Crystal & Case & Method & Density of states within about 0.4 eV of the Fermi level [states/eV per atom] \\
\hline
2H-TaSe2 & Sn incorporated on the Se sublattice (Sn_Se), substituted fraction x = 1/16 & BEEF-vdW & 0.644 \\